Computed values

Calculations on a H_i center in hexagonal boron nitride (at the measured lattice, charge +1, atom: B with 3 N at 1.42 to 1.53 Å, 2.0 Å from the defect) with HSE06 ΔSCF on r2SCAN geometries (remark: such values missed their lab check, which had only other elements) yield a B 1s core-electron binding energy shift (ΔCEBE) relative to the pristine lattice of 1.75 eV.
Calculations on the F_C–B_C pair in 4H-carborundum (4H polytype, charge +2, on the C site with 4 Si at 1.89 Å and the C site with 4 Si at 1.88 to 1.90 Å, atom: B with 4 Si at 1.84 to 1.97 Å, part of the defect) with PBEsol ΔSCF on r2SCAN geometries (remark: such values missed their lab check, which had only other elements) yield a ΔE_B(B 1s) relative to B_Si (q = -1) of -2.08 eV.
With PBEsol ΔSCF on r2SCAN+rVV10 geometries, we obtain for a B atom (in B2H5; bonded to 4 H and B) of the adsorbed product of the step O-H* + B2H6 → O-B2H5* + H2 on hydroxylated α-cristobalite SiO2(101) (single silanols, 4.9 OH/nm²) (areal coverage of 0.61 per square nanometer) (remark: not checked against measurements; the product may have lower forms) a ΔBE(B 1s) vs. B bonded to 4 H and B in B2H6(g) of -1.31 eV.
Calculations on a B atom (in BCl2; bonded to 2 Cl, and to F of the surface) of reacted BCl3 (split into BCl2F (with F from the slab, with no bond to the surface) and Cl (on Si)) on Si(100)-(2×1), with one F on each dimer atom (coverage 0.85 per nm²) with r2SCAN ΔSCF on r2SCAN+rVV10 geometries (remark: not checked against measurements; other products may be lower; less sure, as electrons probably drifted into a level that the hole pulls down) yield a B 1s XPS peak shift in binding energy, referenced to B with 3 bonded Cl neighbours in BCl3 vapour of -0.04 eV and a core-hole screening part of the B 1s CLS relative to B coordinated to 3 Cl in an isolated BCl3 molecule of -0.52 eV.